Calculated properties

| Formula | Case | Functional | Remark | Dissociation energy D_0 [eV] |
|---|---|---|---|---|
| unimolecular gas-phase decomposition of the rearranged MoH2F monocation to MoH2 + F⁺ | - | ωB97M-V//ωB97X-D3(BJ) | not checked against measurements | 14.53 |
| the gas-phase dissociation SiMe3(CF3)⁺ → SiMe2(CF3)⁺ + CH3 | - | ωB97M-V//ωB97X-D3(BJ) | not checked against measurements | 1.45 |
| reaction WF3(OH)⁺(g) → WF3⁺(g) + OH(g) | - | ωB97M-V//ωB97X-D3(BJ) | not checked against measurements; a ground state's spin is unsure; spin-contaminated | 4.64 |
| gas-phase unimolecular decomposition of the ZrF(NH2) cation to Zr(NH2) + F⁺ | - | ωB97M-V//ωB97X-D3(BJ) | not checked against measurements; a ground state's spin is unsure | 17.61 |
| gas-phase unimolecular decomposition of the PtOBr cation to PtBr + O⁺ | - | ωB97M-V//ωB97X-D3(BJ) | not checked against measurements | 7.10 |
| gas-phase dissociation 4-FC6H4NH2⁺ → C6H4F (SMILES Fc1cc[c]cc1) + NH2⁺ | parent molecule: 4-fluoroaniline | ωB97M-V//ωB97X-D3(BJ) | not checked against measurements | 8.00 |
| unimolecular gas-phase decomposition of the rearranged RuO2H monocation to RuO2 + H⁺ | - | ωB97M-V//ωB97X-D3(BJ) | not checked against measurements; unsure, as CCSD(T) disagrees | 7.22 |
| GeHBr3⁻(g) → GeHBr2(g) + Br⁻(g) | - | ωB97M-V//ωB97X-D3(BJ) | not checked against measurements | 1.69 |
| the gas-phase dissociation W(CO)4⁺ → W(CO)3⁺ + CO | - | ωB97M-V//ωB97X-D3(BJ) | not checked against measurements; far from the other functionals | 1.73 |
| gas-phase dissociation GeH3(OtBu)⁻ → GeH3⁻ + OtBu | - | ωB97M-V//ωB97X-D3(BJ) | not checked against measurements; the ion is at best metastable | 1.40 |
| gas-phase unimolecular decomposition of the VOF3 cation to VOF2 + F⁺ | - | ωB97M-V//ωB97X-D3(BJ) | not checked against measurements | 9.17 |
| gas-phase dissociation Zr(OEt)2⁺ → Zr(OEt) + OEt⁺ (rearranged) | - | ωB97M-V//ωB97X-D3(BJ) | not checked against measurements | 5.43 |
| gas-phase fragmentation [CHFBrI]⁻ (weakly associated fragments) → [CHFI]⁻ + Br | - | ωB97M-V//ωB97X-D3(BJ) | not checked against measurements | 2.43 |
| gas-phase dissociation TiCl3(NHMe)⁻ → TiCl2(NHMe)⁻ + Cl | - | ωB97M-V//ωB97X-D3(BJ) | not checked against measurements; unsure, as CCSD(T) disagrees | 5.01 |
| gas-phase dissociation MoCl(NCMe)2⁺ → Mo(NCMe)2⁺ + Cl | NCMe: acetonitrile | ωB97M-V//ωB97X-D3(BJ) | not checked against measurements | 3.32 |
| loss of neutral NH2 from gas-phase Zr(NH2)⁺ to give Zr⁺ | - | ωB97M-V//ωB97X-D3(BJ) | not checked against measurements; an atom's spin-orbit lowering may be too small | 4.46 |